{"formula": "h-BN", "sg": "P63/mmc", "case": "interstitial Cl", "xc": "G₀W₀@r2SCAN + r2SCAN+rVV10 relaxation energies", "remark": "a lower state may be missing; the host's gap may be too narrow; not converged with the cell's size; not checked against measurements", "(0/+) CTL above the VBM [eV]": 1.41, "acceptor ionization energy (−/0) [eV]": 2.06}
{"formula": "a 3-atom Ir cluster on TiN(111), with a full layer of NH in the places of the next N", "case": "lowest form found, unreacted with the surface", "xc": "GGA-PBEsol", "remark": "the same calculation in r2SCAN+rVV10 missed its lab check; rests on an intact structure that is metastable against reacting with the surface; an idealized termination", "average adatom–adatom binding energy per atom of the cluster, isolated-adatom reference (positive = attractive) [eV]": 0.37, "E_(N−1) + E1 − EN (adsorbed clusters and isolated adatom) [eV]": 1.13, "E_form per atom (vs. bulk metal) [eV]": 3.58, "Eb/n relative to isolated gas-phase atoms (positive = bound) [eV]": 4.80}
{"formula": "amorphous In-Ga-Zn oxide (In:Ga:Zn = 3:1:2)", "case": "Ga atom (neighbours O at 1.85, 1.89, 1.92, 2.06 and 2.30 Å; nearest metal Zn at 3.05 Å; 2.83 Å from the defect) at interstitial H (charge +1; as a hydroxyl; nearest metals Zn at 2.5 Å, In at 2.7 Å, Ga at 2.8 Å, Ga at 3.0 Å and In at 3.1 Å)", "xc": "LAK on r2SCAN geometries", "remark": "such values missed their lab check; a learned potential made the glass; the structure isn't a minimum in HSE06", "⁷¹Ga quadrupolar coupling constant C_Q [MHz]": -26.9, "asymmetry ηQ of the quadrupole coupling tensor": 0.62}
{"formula": "gaseous AlMe2Ph", "case": "name: dimethyl(phenyl)aluminium", "xc": "ωB97M-V//ωB97X-D3(BJ)", "aluminum 3p content of the orbital containing the added electron in the relaxed negative ion [%]": 53, "aluminum 3s content of the orbital containing the added electron in the relaxed negative ion [%]": 14, "carbon 2p content of the orbital containing the added electron in the relaxed negative ion [%]": 10, "hydrogen 1s content of the orbital containing the added electron in the relaxed negative ion [%]": 6, "contribution from outside the free atoms' occupied shells to the extra electron's orbital in the optimised anion [%]": 13, "r_rms (added-electron orbital, anion at its optimized geometry) [Å]": 2.6}
{"formula": "RhCl(CO)2 on Cl-precovered Rh(111) (3.0 Cl/nm²)", "case": "slab cell with a surface area of 1.01 nm²", "xc": "rev-vdW-DF2", "Bader charge on the adsorbate (net) [e]": -0.52, "adsorption-induced work function change [eV]": 0.32, "upper end of the adsorbate's harmonic vibrational spectrum [cm⁻¹]": 1814}
{"formula": "a shorted capacitor of polar (Pca21) Hf0.5Zr0.5O2 (111) between Rh(111) electrodes", "case": "6 cation planes thick, ordered alloy, fcc Rh strained to fit the film, abrupt single-domain model, polarization counted from cubic fluorite, polarized from bottom to top, with one O vacancy just under cation plane 2 from the bottom (by its place in the cubic fluorite), on a site that is threefold in the bulk, one per 45 Å², neutral cell", "xc": "LDA on r2SCAN+rVV10 geometries", "remark": "not checked against measurements; the defect is spread over several sites", "ΔE_vac (ref. O2, 0 K, uncorrected) [eV]": 4.62}
{"formula": "a single Cu adatom at an A step (with a square microfacet) of Ru(0001)", "xc": "transition-state theory on r2SCAN+rVV10 with PBEsol's prefactor", "remark": "this method missed its lab check on barriers; the slab's magnetism may be an artefact", "Γ_hop per path for step descent at 25 °C [s⁻¹]": 33000, "Γ_hop per path for step descent at 100 °C [s⁻¹]": 1.2e+06, "Γ_hop per path for step descent at 250 °C [s⁻¹]": 7e+07, "Γ_hop per path for step descent at 400 °C [s⁻¹]": 6.8e+08}
{"formula": "the reaction Al(CH3CH(CH3)O)(N(CH3)2)* → Al(CH3CH(CH3)O)* + N(CH3)2* on Al-terminated γ-TiAl(110)", "xc": "optB88-vdW//rev-vdW-DF2", "remark": "this method puts whole depositions too far uphill", "reaction energy E_rxn, non-interacting separate adsorbates [eV]": 0.60}
{"formula": "Si(110) surface with each topmost Si atom bonded to one H atom", "case": "etch step (*Si)(*SiH)2SiH + H2O(g) + H2O(g) → (*Si)(*SiH)2Si(OH) + H2(g) + H2O(g) (H2O replacing H, with a second H2O as the proton's relay), A_cell = 1.25 nm²", "xc": "HSE06-D3(BJ)//r2SCAN+rVV10", "remark": "r2SCAN+rVV10 missed its lab check on barriers", "reaction barrier measured from the adsorbed initial state [eV]": 1.45, "E(TS) − E(separated reactants) [eV]": 0.96, "ΔE‡_rev (adsorbed products → TS) [eV]": 1.75}
{"formula": "tetragonal (P4mm) BaTiO3(001) sandwiched between short-circuited Pt(001) electrodes", "case": "17 cation planes thick, ending in BaO, fcc Pt strained to fit the film, abrupt single-domain model", "xc": "r2SCAN+rVV10", "remark": "not checked against measurements", "out-of-plane polarisation at the film centre normalised to the bulk value [%]": 111}
{"formula": "interstitial H in a-InGaZnO4 cooled at a rate of 3 K ps⁻¹", "case": "sample-averaged value", "xc": "HSE06 + transition-state theory with r2SCAN prefactors", "remark": "a learned potential made the glass; the activation energy is too high, to judge by measurements", "Arrhenius activation energy of the defect diffusivity (q = +1, 100–400 °C) [eV]": 1.23}
{"formula": "the reaction Ir(acac)(CO)2* + O* → Ir(CH3C(O)CC(CH3)O)(CO)2* + OH* on Ir(111) precovered with 7.4 O per nm²", "case": "1.61 nm² cell, acac: acetylacetonate", "xc": "RPBE//rev-vdW-DF2", "remark": "the clean surface's cell may differ in width", "transition-state energy relative to that on the clean surface, both referenced to the gas phase [eV]": 2.82}
{"formula": "gaseous CHCOH", "case": "10 Pa in N2 carrier gas at 100 Pa", "xc": "unimolecular rate theory on ωB97M-V//PBE0-D3(BJ)", "remark": "this method missed its lab check on main-group rates; faster routes may be missing", "upper bound on the total one-step unimolecular decomposition rate constant, as log10(k/s⁻¹), at 100 °C": -27.3, "upper bound on the total one-step unimolecular decomposition rate constant, as log10(k/s⁻¹), at 200 °C": -18.9, "upper bound on the total one-step unimolecular decomposition rate constant, as log10(k/s⁻¹), at 300 °C": -13.5, "upper bound on the total one-step unimolecular decomposition rate constant, as log10(k/s⁻¹), at 400 °C": -9.7, "temperature at which the upper bound on the total single-step unimolecular decomposition rate constant reaches 0.01 s⁻¹ [°C]": 790}
{"formula": "a-HfO2 (6.7 OH/nm²)", "case": "C atom (bonded to 3 H and O; one of 4 alike) of intact adsorbed Hf(OMe)4, coverage 0.84 × 10¹⁴ cm⁻²", "xc": "PBEsol ΔSCF on r2SCAN+rVV10 geometries", "remark": "not checked against measurements; one small patch, and a learned potential made the glass", "binding-energy shift of the C 1s photoemission line relative to C attached to 3 H and one O in gaseous tetramethoxyhafnium [eV]": -1.37}
{"formula": "metal-to-metal interface of fcc Al(111) with an interfacial C dose of 8 × 10¹⁴ at/cm²", "case": "from bottom to top, no twist between close-packed directions, aligned leads", "xc": "r2SCAN meta-GGA", "remark": "this method missed its lab check; an idealized interface; the parted faces rebuild", "work of separation for the easiest cleavage plane [J m⁻²]": 2.09}
{"formula": "pre-reaction complex of the gas-phase insertion HfCl4 + SiCl2 → Hf(SiCl3)Cl3", "case": "singlet state", "xc": "r2SCAN-D4//ωB97X-D3(BJ)", "remark": "not checked against measurements", "relative enthalpy ΔH at 298 K (isolated reactants taken as zero) [kJ/mol]": -64.6}
{"formula": "zinc-blende SiGe", "case": "Sb_Si–Ga_Si complex, an ordered alloy, charge 0, atom: Sb with 4 Ge at 2.61 to 2.62 Å, part of the defect", "xc": "HSE06 ΔSCF on r2SCAN geometries", "remark": "such values missed their lab check, which had only other elements; one k-point can split like atoms by about 0.3 eV", "Sb 3d core-level binding energy shift relative to substitutional Sb on the Si site in charge state +1 [eV]": -0.30}
{"formula": "rutile GeO2", "sg": "P42/mnm", "case": "Ti on Ge's site, in its lowest form at each charge", "xc": "DD-r2SCAN", "remark": "not checked against measurements", "relaxation volume in charge state 0 [Å^3]": 3.5, "slope of the defect formation energy versus biaxial strain in the (001) plane (tensile positive) for charge state 0 [meV/%]": -67, "dE_f/dε (uniaxial stress ∥ [100], tensile ε > 0, q = 0) [meV/%]": -18}
{"formula": "an adlayer of NH2 on Hf/N-terminated HfN(100)", "case": "1.03 nm² cell", "xc": "RPBE//rev-vdW-DF2", "remark": "not checked against measurements; the program warned about an electronic state", "mean reaction energy per adsorbate for forming the adlayer from NH3(g) and H2(g), at 1.0 nm⁻² [eV]": -0.69, "mean reaction energy per adsorbate for forming the adlayer from NH3(g) and H2(g), at 7.8 nm⁻² [eV]": -0.84, "mean reaction energy per adsorbate for forming the adlayer from NH3(g) and H2(g), at 9.7 nm⁻² [eV]": -0.74, "mean reaction energy per adsorbate for forming the adlayer from NH3(g) and H2(g), at 11.7 nm⁻² [eV]": -0.57}
{"formula": "Al7BN8", "sg": "Cm, #8", "case": "Ti_Al center, ordered alloy, Wyckoff position 4b, coordinated by 4 N at an average distance of 1.90 Å", "xc": "HSE06 hybrid DFT", "shortest Ti–N bond length, q = -2 [Å]": 2.00, "displacement of Ti from the lattice site in charge state -2 [Å]": 0.30}
{"formula": "bare monoclinic WO3(001)", "case": "ordered monolayer of the thiol C18H38S (R-SH → RS* + H*, R = octadecyl, H* on a surface anion), 3.69 molecules per nm², 2 per cell", "xc": "BEEF-vdW on rev-vdW-DF2 geometries", "remark": "this kind of calculation missed its lab check; such changes were mostly too negative; protons moved, so the layer isn't quite the equation's product", "ΔWF upon coating (vacuum-level offset, band bending not included) [eV]": -1.83}
{"formula": "beta-Si3N4", "sg": "P6_3/m, #176", "case": "Au_Si center, total magnetic moment 1 μB for q = -2 and 0 μB for q = -3", "xc": "r2SCAN meta-GGA", "remark": "such values missed their lab check", "energy released on relaxing charge state -2 from the equilibrium geometry of charge state -3 to its own [eV]": 0.96, "Huang–Rhys factor in charge state -2, starting from the geometry of charge state -3": 47, "ħΩ (charge -2, -2/-3 configuration coordinate) [meV]": 17, "energy released on relaxing charge state -3 from the equilibrium geometry of charge state -2 to its own [eV]": 0.90, "Huang–Rhys factor in charge state -3, starting from the geometry of charge state -2": 40, "ħΩ (charge -3, -2/-3 configuration coordinate) [meV]": 18}
{"formula": "wurtzite AlN(0001) sandwiched between short-circuited Re(0001) electrodes", "case": "8 cation planes thick, hcp Re strained to fit the film, abrupt single-domain model", "xc": "r2SCAN+rVV10", "remark": "not checked against measurements", "out-of-plane polarization change ΔPz from the layered hexagonal phase to the film-center structure at zero field [μC/cm²]": 135.8, "electric displacement D at the film center [μC/cm²]": 136.4, "through-thickness strain in the middle of the film relative to bulk strained to the same in-plane lattice [%]": 0.0, "mean cation–anion relative polar displacement along the plane normal in the bulk [Å]": 0.59}
{"formula": "CuAl", "sg": "C2/m", "case": "Mg on Al's site, the 4i Al site whose nearest neighbor is Cu at 2.43 Å, cell with β = 125°", "xc": "r2SCAN + defect scattering theory", "remark": "not checked against measurements", "average residual resistivity per at.% over crystal directions, dilute limit [μΩ cm per at.%]": 2.09, "dilute-limit defect resistivity per at.% for current along a [μΩ cm per at.%]": 2.74, "dilute-limit defect resistivity per at.% for current along b [μΩ cm per at.%]": 1.61, "specific residual resistivity along the c axis (dilute limit) [μΩ cm per at.%]": 1.82}